orthorhombic (Pca2_1) Hf0.5Zr0.5O2(001) ferroelectric capacitor with W(110) electrodes at zero bias, 8 cation planes thick, ordered alloy, bcc W strained to fit the film, abrupt single-domain model, polarization counted from cubic fluorite, with Nb in place of all the outermost cations and 1/2 O added for each outermost cation at its top interface, polarized toward the top interface by PBEsol with a finer k-mesh on r2SCAN+rVV10 geometries (remark: the same calculation in HSE06 missed its lab check) → electron barrier Φ_e at the interface with negative bound polarization charge 1.34 eV, Φ_n (P pointing toward the interface) 1.29 eV, hole Schottky barrier height with polarization pointing away from the interface 2.70 eV, φ_Bp at the interface where P points from the film into the electrode 2.75 eV
tetragonal P4mm BaTiO3(001) ferroelectric capacitor with Pt(001) electrodes under short-circuit boundary conditions, 21 cation planes thick, ending in TiO2, fcc Pt strained to fit the film, abrupt single-domain model by PBEsol on r2SCAN+rVV10 geometries (remark: the same calculation in HSE06 missed its lab check; carriers spilled into the film in r2SCAN+rVV10, so barriers and fields reflect a pinned band edge, not the interface) → electron barrier Φ_e at the interface with negative bound polarization charge 0.26 eV, Φ_n (P pointing toward the interface) -0.26 eV, hole Schottky barrier height with polarization pointing away from the interface 1.56 eV, φ_Bp at the interface where P points from the film into the electrode 2.08 eV
t-BaTiO3(001) (space group P4mm) between TiC(001) electrodes in short circuit, 17 cation planes thick, ending in TiO2, rock-salt TiC strained to fit the film, abrupt single-domain model by r2SCAN+rVV10 (remark: the same calculation in HSE06 missed its lab check; the electrode is strained by up to 8.2%; carriers spilled into the film in r2SCAN+rVV10, so barriers and fields reflect a pinned band edge, not the interface) → electron barrier Φ_e at the interface with negative bound polarization charge 0.63 eV, Φ_n (P pointing toward the interface) -0.14 eV, hole Schottky barrier height with polarization pointing away from the interface 1.57 eV, φ_Bp at the interface where P points from the film into the electrode 2.34 eV
shorted SrVO3(001)/PbZr0.5Ti0.5O3(001)/SrVO3(001) MFM stack (tetragonal P4mm ferroelectric, VO2 electrode termination), 17 cation planes thick, ending in PbO, ordered alloy, cubic perovskite SrVO3 strained to fit the film, abrupt single-domain model by r2SCAN+rVV10 (remark: the same calculation in HSE06 missed its lab check; sensitive to spin; a band edge is near the Fermi level in r2SCAN+rVV10, so carriers may spill into the film) → electron barrier Φ_e at the interface with negative bound polarization charge 1.30 eV, Φ_n (P pointing toward the interface) 0.06 eV, hole Schottky barrier height with polarization pointing away from the interface 1.51 eV, φ_Bp at the interface where P points from the film into the electrode 2.76 eV
a shorted capacitor of polar (Pca21) Hf0.5Zr0.5O2 (001) between Mo(110) electrodes, 8 cation planes thick, ordered alloy, bcc Mo strained to fit the film, abrupt single-domain model, polarization counted from cubic fluorite, with 1 O added for each outermost cation at its top interface, polarized away from the top interface by PBEsol with a finer k-mesh on r2SCAN+rVV10 geometries (remark: the same calculation in HSE06 missed its lab check) → electron barrier Φ_e at the interface with negative bound polarization charge 1.61 eV, Φ_n (P pointing toward the interface) 1.18 eV, hole Schottky barrier height with polarization pointing away from the interface 2.41 eV, φ_Bp at the interface where P points from the film into the electrode 2.84 eV
tetragonal P4mm PbZr0.5Ti0.5O3(001) ferroelectric capacitor with Pt(001) electrodes under short-circuit boundary conditions, 17 cation planes thick, ending in PbO, ordered alloy, fcc Pt strained to fit the film, abrupt single-domain model by LDA on r2SCAN+rVV10 geometries (remark: the same calculation in HSE06 missed its lab check) → electron barrier Φ_e at the interface with negative bound polarization charge 1.61 eV, Φ_n (P pointing toward the interface) 1.15 eV, hole Schottky barrier height with polarization pointing away from the interface 0.73 eV, φ_Bp at the interface where P points from the film into the electrode 1.19 eV
shorted SrRuO3(001)/PbTiO3(001)/SrRuO3(001) MFM stack (tetragonal P4mm ferroelectric, SrO electrode termination), ferroelectric thickness 17 cation layers, TiO2 terminal planes, -2% strain along both in-plane axes, cubic perovskite SrRuO3 contacts strained to match the film, ideally abrupt interfaces, one domain by LDA on r2SCAN+rVV10 geometries (remark: the same calculation in HSE06 missed its lab check; sensitive to spin; carriers spilled into the film in r2SCAN+rVV10, so barriers and fields reflect a pinned band edge, not the interface) → electron barrier Φ_e at the interface with negative bound polarization charge 1.40 eV, Φ_n (P pointing toward the interface) -0.47 eV, hole Schottky barrier height with polarization pointing away from the interface 0.16 eV, φ_Bp at the interface where P points from the film into the electrode 2.02 eV
tetragonal P4mm PbTiO3(001) ferroelectric capacitor with Ag(001) electrodes under short-circuit boundary conditions, 17 cation planes thick, ending in TiO2, fcc Ag strained to fit the film, abrupt single-domain model by RPBE on r2SCAN+rVV10 geometries (remark: the same calculation in HSE06 missed its lab check; the electrode is strained by up to 5.0%; carriers spilled into the film in r2SCAN+rVV10, so barriers and fields reflect a pinned band edge, not the interface) → electron barrier Φ_e at the interface with negative bound polarization charge 0.61 eV, Φ_n (P pointing toward the interface) -0.49 eV, hole Schottky barrier height with polarization pointing away from the interface 1.07 eV, φ_Bp at the interface where P points from the film into the electrode 2.17 eV
a shorted capacitor of wurtzite Al0.67Sc0.33N (0001) between Ti-ended TiC(111) electrodes, 8 cation planes thick, ordered alloy with zigzag chains of the rarer cation, rock-salt TiC strained to fit the film, abrupt single-domain model by PBEsol with a finer k-mesh on r2SCAN+rVV10 geometries (remark: the same calculation in HSE06 missed its lab check; the electrode is strained by up to 7.1%; a band edge is near the Fermi level in r2SCAN+rVV10, so carriers may spill into the film) → electron barrier Φ_e at the interface with negative bound polarization charge 0.48 eV, Φ_n (P pointing toward the interface) 0.09 eV, hole Schottky barrier height with polarization pointing away from the interface 2.24 eV, φ_Bp at the interface where P points from the film into the electrode 2.63 eV
a shorted capacitor of wurtzite Al0.67Sc0.33N (0001) between Pt(111) electrodes, 16 cation planes thick, ordered alloy with zigzag chains of the rarer cation, fcc Pt strained to fit the film, abrupt single-domain model by RPBE on r2SCAN+rVV10 geometries (remark: the same calculation in HSE06 missed its lab check) → electron barrier Φ_e at the interface with negative bound polarization charge 1.65 eV, Φ_n (P pointing toward the interface) 1.96 eV, hole Schottky barrier height with polarization pointing away from the interface 1.32 eV, φ_Bp at the interface where P points from the film into the electrode 1.01 eV
shorted SrRuO3(001)/BaTiO3(001)/SrRuO3(001) MFM stack (tetragonal P4mm ferroelectric, SrO electrode termination), 17 cation planes thick, ending in TiO2, cubic perovskite SrRuO3 strained to fit the film, abrupt single-domain model, with Al in place of all the outermost cations at its top interface, polarized toward the top interface, reached by spontaneous reversal from the opposite polarity by RPBE on r2SCAN+rVV10 geometries (remark: the same calculation in HSE06 missed its lab check; sensitive to spin) → electron barrier Φ_e at the interface with negative bound polarization charge 1.11 eV, Φ_n (P pointing toward the interface) 1.05 eV, hole Schottky barrier height with polarization pointing away from the interface 0.80 eV, φ_Bp at the interface where P points from the film into the electrode 0.86 eV
t-PbTiO3(001) (space group P4mm) between VN(001) electrodes in short circuit, 17 cation planes thick, ending in PbO, rock-salt VN strained to fit the film, abrupt single-domain model by HSE06 band edges on the r2SCAN+rVV10 line-up (remark: this method missed its lab check; the electrode is strained by up to 5.3%; carriers spilled into the film in r2SCAN+rVV10, so barriers and fields reflect a pinned band edge, not the interface) → electron barrier Φ_e at the interface with negative bound polarization charge 0.37 eV, Φ_n (P pointing toward the interface) 0.44 eV, hole Schottky barrier height with polarization pointing away from the interface 2.58 eV, φ_Bp at the interface where P points from the film into the electrode 2.51 eV
a shorted capacitor of tetragonal (P4mm) PbTiO3 (001) between Ir(001) electrodes, 17 cation planes thick, ending in PbO, fcc Ir strained to fit the film, abrupt single-domain model by LDA on r2SCAN+rVV10 geometries (remark: the same calculation in HSE06 missed its lab check) → electron barrier Φ_e at the interface with negative bound polarization charge 0.60 eV, Φ_n (P pointing toward the interface) 0.74 eV, hole Schottky barrier height with polarization pointing away from the interface 1.05 eV, φ_Bp at the interface where P points from the film into the electrode 0.91 eV
shorted MIM structure with ruthenium-terminated RuAl(001) plates and a (001)-oriented P4mm PbTiO3 insulator, 17 cation planes with PbO outermost, RuAl (structure type CsCl) strained to the film's in-plane cell, sharp-interface monodomain model by LDA on r2SCAN+rVV10 geometries (remark: the same calculation in HSE06 missed its lab check; the electrode is strained by up to 8.0%; a band edge may be pinned at the Fermi level) → electron barrier Φ_e at the interface with negative bound polarization charge 0.28 eV, Φ_n (P pointing toward the interface) 0.39 eV, hole Schottky barrier height with polarization pointing away from the interface 1.38 eV, φ_Bp at the interface where P points from the film into the electrode 1.27 eV
tetragonal P4mm KNbO3(001) ferroelectric capacitor with V(001) electrodes under short-circuit boundary conditions, 17 cation layers, NbO2-terminated, bcc V strained to match the film, abrupt interfaces, single domain by PBEsol with a finer k-mesh on r2SCAN+rVV10 geometries (remark: the same calculation in HSE06 missed its lab check; the electrode is strained by up to 5.8%; sensitive to spin; carriers spilled into the film in r2SCAN+rVV10, so barriers and fields reflect a pinned band edge, not the interface) → electron barrier Φ_e at the interface with negative bound polarization charge 0.33 eV, Φ_n (P pointing toward the interface) -0.25 eV, hole Schottky barrier height with polarization pointing away from the interface 1.21 eV, φ_Bp at the interface where P points from the film into the electrode 1.80 eV
shorted MIM structure with iridium-terminated IrAl(001) plates and a (001)-oriented P4mm BaTiO3 insulator, 16 cation planes thick, ending in TiO2 below and BaO above, CsCl-type IrAl strained to fit the film, abrupt single-domain model, polarized away from the top interface by PBEsol on r2SCAN+rVV10 geometries (remark: the same calculation in HSE06 missed its lab check; the electrode is strained by up to 6.2%; carriers spilled into the film in r2SCAN+rVV10, so barriers and fields reflect a pinned band edge, not the interface) → electron barrier Φ_e at the interface with negative bound polarization charge -0.24 eV, Φ_n (P pointing toward the interface) -0.14 eV, hole Schottky barrier height with polarization pointing away from the interface 2.06 eV, φ_Bp at the interface where P points from the film into the electrode 1.96 eV
shorted MIM structure with rhodium-terminated RhAl(001) plates and a (001)-oriented P4mm KNbO3 insulator, 17 cation planes with NbO2 outermost, RhAl (structure type CsCl) strained to the film's in-plane cell, sharp-interface monodomain model by RPBE on r2SCAN+rVV10 geometries (remark: the same calculation in HSE06 missed its lab check; the electrode is strained by up to 5.6%; sensitive to the k-mesh; carriers spilled into the film in r2SCAN+rVV10, so barriers and fields reflect a pinned band edge, not the interface) → electron barrier Φ_e at the interface with negative bound polarization charge -0.12 eV, Φ_n (P pointing toward the interface) -0.46 eV, hole Schottky barrier height with polarization pointing away from the interface 1.76 eV, φ_Bp at the interface where P points from the film into the electrode 2.10 eV
short-circuited Hf/wz-Al0.67Sc0.33N/Hf heterostructure with all layers (0001)-oriented, single-domain film 8 cation planes thick, less abundant cation ordered in zigzag chains, hexagonal close-packed hafnium strained to match the film by self-consistent HSE06 on r2SCAN+rVV10 geometries (remark: the same calculation in HSE06 missed its lab check; an interface reacted; a band edge is near the Fermi level in r2SCAN+rVV10, so carriers may spill into the film; a hybrid is unreliable in the metal) → electron barrier Φ_e at the interface with negative bound polarization charge 0.28 eV, Φ_n (P pointing toward the interface) 1.18 eV, hole Schottky barrier height with polarization pointing away from the interface 3.83 eV, φ_Bp at the interface where P points from the film into the electrode 2.93 eV
hexagonal wurtzite GaN(0001) slab between the N-terminated (111) surfaces of two TaN electrodes shorted together, single-domain film of 8 cation layers, sharp interfaces, rocksalt TaN electrodes strained to the film lattice by LDA on r2SCAN+rVV10 geometries (remark: the same calculation in HSE06 missed its lab check; an electrode reconstructed; in GaN, electron barriers came out too high and hole barriers too low) → electron barrier Φ_e at the interface with negative bound polarization charge 1.01 eV, Φ_n (P pointing toward the interface) 0.72 eV, hole Schottky barrier height with polarization pointing away from the interface 0.97 eV, φ_Bp at the interface where P points from the film into the electrode 1.26 eV
shorted MIM structure with nickel-terminated NiAl(001) plates and a (001)-oriented P4mm PbTiO3 insulator, 17 cation planes with PbO outermost, NiAl (structure type CsCl) strained to the film's in-plane cell, sharp-interface monodomain model by r2SCAN+rVV10 (remark: the same calculation in HSE06 missed its lab check) → electron barrier Φ_e at the interface with negative bound polarization charge 1.12 eV, Φ_n (P pointing toward the interface) 0.45 eV, hole Schottky barrier height with polarization pointing away from the interface 0.90 eV, φ_Bp at the interface where P points from the film into the electrode 1.57 eV
parallel-plate capacitor of wurtzite-type Al0.67Sc0.33N(0001) with both Al(111) plates grounded, 6 cation layers thick, ordered alloy with minority cations in zigzag chains, fcc Al strained to match the film, abrupt interfaces, single domain by PBEsol with a finer k-mesh on r2SCAN+rVV10 geometries (remark: the same calculation in HSE06 missed its lab check; the film is so thin that its interfaces distort its middle; an electrode reconstructed) → electron barrier Φ_e at the interface with negative bound polarization charge 0.66 eV, Φ_n (P pointing toward the interface) 0.84 eV, hole Schottky barrier height with polarization pointing away from the interface 2.12 eV, φ_Bp at the interface where P points from the film into the electrode 1.94 eV
shorted metal-insulator-metal capacitor with VN(110) electrodes and a wurtzite AlN(0001) dielectric, single-domain film of 8 cation layers, sharp interfaces, rocksalt VN electrodes strained to the film lattice by r2SCAN+rVV10 (remark: the same calculation in HSE06 missed its lab check; the electrode is strained by up to 7.3%; an electrode reconstructed) → electron barrier Φ_e at the interface with negative bound polarization charge 3.03 eV, Φ_n (P pointing toward the interface) 2.52 eV, hole Schottky barrier height with polarization pointing away from the interface 1.88 eV, φ_Bp at the interface where P points from the film into the electrode 2.40 eV
tetragonal P4mm KNbO3(001) ferroelectric capacitor with Al(001) electrodes under short-circuit boundary conditions, 16 cation planes thick, ending in NbO2 below and KO above, fcc Al strained to fit the film, abrupt single-domain model, polarized away from the top interface by r2SCAN+rVV10 (remark: the same calculation in HSE06 missed its lab check; an electrode reconstructed; sensitive to the k-mesh; carriers spilled into the film in r2SCAN+rVV10, so barriers and fields reflect a pinned band edge, not the interface) → electron barrier Φ_e at the interface with negative bound polarization charge -0.05 eV, Φ_n (P pointing toward the interface) -0.45 eV, hole Schottky barrier height with polarization pointing away from the interface 2.02 eV, φ_Bp at the interface where P points from the film into the electrode 2.42 eV
a shorted capacitor of tetragonal (P4mm) BaTiO3 (001) between Rh(001) electrodes, 16 cation planes thick, ending in TiO2 below and BaO above, fcc Rh strained to fit the film, abrupt single-domain model, polarized toward the top interface, reached by spontaneous reversal from the opposite polarity by PBEsol on r2SCAN+rVV10 geometries (remark: the same calculation in HSE06 missed its lab check) → electron barrier Φ_e at the interface with negative bound polarization charge 0.35 eV, Φ_n (P pointing toward the interface) 0.63 eV, hole Schottky barrier height with polarization pointing away from the interface 1.49 eV, φ_Bp at the interface where P points from the film into the electrode 1.20 eV
a shorted capacitor of polar (Pca21) ZrO2 (001) between WSi2(110) electrodes, 8 cation planes thick, tetragonal WSi2 strained to fit the film, abrupt single-domain model, polarization counted from cubic fluorite by PBEsol with a finer k-mesh on r2SCAN+rVV10 geometries (remark: the same calculation in HSE06 missed its lab check; the electrode is strained by up to 7.2%) → electron barrier Φ_e at the interface with negative bound polarization charge 1.15 eV, Φ_n (P pointing toward the interface) 1.72 eV, hole Schottky barrier height with polarization pointing away from the interface 2.71 eV, φ_Bp at the interface where P points from the film into the electrode 2.14 eV
orthorhombic (Pca2_1) Hf0.5Zr0.5O2(111) ferroelectric capacitor with Ru(0001) electrodes at zero bias, 6 cation planes thick, ordered alloy, hcp Ru strained to fit the film, abrupt single-domain model, polarization counted from cubic fluorite, with 1/2 O removed and 1/2 F added for each outermost cation at its top interface, polarized away from the top interface by RPBE on r2SCAN+rVV10 geometries (remark: the same calculation in HSE06 missed its lab check) → electron barrier Φ_e at the interface with negative bound polarization charge 1.41 eV, Φ_n (P pointing toward the interface) 1.83 eV, hole Schottky barrier height with polarization pointing away from the interface 2.71 eV, φ_Bp at the interface where P points from the film into the electrode 2.29 eV
short-circuited Hf/wz-AlN/Hf heterostructure with all layers (0001)-oriented, 8 cation planes thick, hcp Hf strained to fit the film, single domain by RPBE on r2SCAN+rVV10 geometries (remark: the same calculation in HSE06 missed its lab check; an interface reacted) → electron barrier Φ_e at the interface with negative bound polarization charge 2.04 eV, Φ_n (P pointing toward the interface) 2.43 eV, hole Schottky barrier height with polarization pointing away from the interface 2.32 eV, φ_Bp at the interface where P points from the film into the electrode 1.92 eV
(001)-oriented polar orthorhombic ZrO2 film (space group Pca2_1) between two short-circuited IrAl(110) electrodes, monodomain ferroelectric 8 cation layers thick, CsCl-phase IrAl strained to be commensurate with it, sharp interfaces, zero of polarization at cubic fluorite by LDA on r2SCAN+rVV10 geometries (remark: the same calculation in HSE06 missed its lab check; sensitive to the k-mesh) → electron barrier Φ_e at the interface with negative bound polarization charge 1.59 eV, Φ_n (P pointing toward the interface) 1.70 eV, hole Schottky barrier height with polarization pointing away from the interface 2.23 eV, φ_Bp at the interface where P points from the film into the electrode 2.12 eV
tetragonal P4mm KNbO3(001) ferroelectric capacitor with Ag(001) electrodes under short-circuit boundary conditions, 16 cation planes thick, ending in NbO2 below and KO above, fcc Ag strained to fit the film, abrupt single-domain model, polarized toward the top interface by spin-polarized r2SCAN+rVV10 on geometries relaxed without spin (remark: the same calculation in HSE06 missed its lab check; sensitive to the k-mesh; carriers spilled into the film in r2SCAN+rVV10, so barriers and fields reflect a pinned band edge, not the interface) → electron barrier Φ_e at the interface with negative bound polarization charge -0.60 eV, Φ_n (P pointing toward the interface) 0.64 eV, hole Schottky barrier height with polarization pointing away from the interface 2.59 eV, φ_Bp at the interface where P points from the film into the electrode 1.35 eV
hexagonal wurtzite Al0.67Sc0.33N(0001) slab between the Ta-terminated (111) surfaces of two TaC electrodes shorted together, 8 cation layers, ordered alloy whose minority cations form zigzag chains, rocksalt TaC pseudomorphic to the film, single ferroelectric domain, abrupt junctions by TASK on r2SCAN+rVV10 geometries (remark: the same calculation in HSE06 missed its lab check; carriers spilled into the film in r2SCAN+rVV10, so barriers and fields reflect a pinned band edge, not the interface) → electron barrier Φ_e at the interface with negative bound polarization charge 1.17 eV, Φ_n (P pointing toward the interface) -0.16 eV, hole Schottky barrier height with polarization pointing away from the interface 2.39 eV, φ_Bp at the interface where P points from the film into the electrode 3.72 eV
a shorted capacitor of wurtzite GaN (0001) between N-ended WN(0001) electrodes, 8 cation planes thick, NiAs-type WN strained to fit the film, abrupt single-domain model by PBEsol on r2SCAN+rVV10 geometries (remark: the same calculation in HSE06 missed its lab check; an electrode reconstructed; in GaN, electron barriers came out too high and hole barriers too low) → electron barrier Φ_e at the interface with negative bound polarization charge 1.25 eV, Φ_n (P pointing toward the interface) 1.31 eV, hole Schottky barrier height with polarization pointing away from the interface 0.67 eV, φ_Bp at the interface where P points from the film into the electrode 0.61 eV
a shorted capacitor of tetragonal (P4mm) PbZr0.5Ti0.5O3 (001) between Ag(001) electrodes, 17 cation planes thick, ending in (Zr,Ti)O2, ordered alloy, fcc Ag strained to fit the film, abrupt single-domain model by TASK on r2SCAN+rVV10 geometries (remark: the same calculation in HSE06 missed its lab check; sensitive to the k-mesh; a band edge is near the Fermi level in r2SCAN+rVV10, so carriers may spill into the film) → electron barrier Φ_e at the interface with negative bound polarization charge 2.08 eV, Φ_n (P pointing toward the interface) 0.32 eV, hole Schottky barrier height with polarization pointing away from the interface 1.34 eV, φ_Bp at the interface where P points from the film into the electrode 3.11 eV